[DFT-r2SCAN] Lu2TiO5 (space group C2/c): modulus of rigidity (G) = 66 GPa, modulus of elasticity = 174 GPa
[DFT-PBE] B2 Cu1 Os5 Ta2 (space group #127): modulus of rigidity (G) = 112 GPa, modulus of elasticity = 298 GPa
[DFT-r2SCAN] Ca2EuWO6 (space group R3): modulus of rigidity (G) = 56 GPa, modulus of elasticity = 146 GPa
[DFT-r2SCAN] Al2 Pa1 (space group #194): modulus of rigidity (G) = 69 GPa, modulus of elasticity = 168 GPa
[DFT-r2SCAN] Ba2PdPt2B2 (space group Cmcm): modulus of rigidity (G) = 42 GPa, modulus of elasticity = 112 GPa
[DFT-PBE] sodium tetrathiostannate (space group #114): modulus of rigidity (G) = 11 GPa, modulus of elasticity = 28 GPa
[DFT-r2SCAN] CeScSi-type GdTiGe: modulus of rigidity (G) = 57 GPa, modulus of elasticity = 141 GPa
[DFT-r2SCAN] Pd1 Sn3 Sr1 (space group #107): modulus of rigidity (G) = 20 GPa, modulus of elasticity = 54 GPa
[DFT-r2SCAN] Ti2TcBe (space group Fm-3m): modulus of rigidity (G) = 68 GPa, modulus of elasticity = 179 GPa
[r²SCAN+rVV10] aluminum phosphate (space group #2): modulus of rigidity (G) = 25 GPa, modulus of elasticity = 58 GPa; vs measured: AlPO4 (berlinite, P3121): shear modulus 33 GPa (single crystal, 298 K, isotropic average)
[DFT-r2SCAN] LaAuSn (space group P-6m2): modulus of rigidity (G) = 21 GPa, modulus of elasticity = 56 GPa
[DFT-PBE] Ga2 Hf3 Ni1 Sc3 (space group #189): modulus of rigidity (G) = 47 GPa, modulus of elasticity = 120 GPa
[DFT-r2SCAN] Hg4 Na1 O4 Y1 (space group #12): modulus of rigidity (G) = 24 GPa, modulus of elasticity = 63 GPa
[DFT-PBE] Cl2 H1 Na1 (space group #166): modulus of rigidity (G) = 4.2 GPa, modulus of elasticity = 12 GPa
[DFT-r2SCAN] Be2 N2 Ti5 Zr1 (space group #38): modulus of rigidity (G) = 108 GPa, modulus of elasticity = 263 GPa
[DFT-PBE] Au5 Gd2 Mg3 (space group #87): modulus of rigidity (G) = 15.5 GPa, modulus of elasticity = 44 GPa
[r²SCAN+rVV10] Cr2 Gd1 (space group #5): modulus of rigidity (G) = 21 GPa, modulus of elasticity = 56 GPa
[DFT-r2SCAN] L21 Rh2CuSn: modulus of rigidity (G) = 72 GPa, modulus of elasticity = 194 GPa
[r²SCAN+rVV10] Cs1 Ga19 Ge17 Te18 (space group #160): modulus of rigidity (G) = 10 GPa, modulus of elasticity = 24 GPa
[r²SCAN+rVV10] As4 Ba1 Gd1 Th2 (space group #166): modulus of rigidity (G) = 46 GPa, modulus of elasticity = 114 GPa
[r²SCAN+rVV10] Cs1 I5 Tl4 (space group #87): modulus of rigidity (G) = 6 GPa, modulus of elasticity = 15 GPa
[DFT-PBE] B2 C2 Er1 (space group #127): modulus of rigidity (G) = 126 GPa, modulus of elasticity = 308 GPa
[DFT-r2SCAN] Fe2Ni5Si (space group P4/mmm): modulus of rigidity (G) = 97 GPa, modulus of elasticity = 252 GPa
[DFT-r2SCAN] Li2SiO3 (space group C2/m): modulus of rigidity (G) = 117.7 GPa, modulus of elasticity = 280 GPa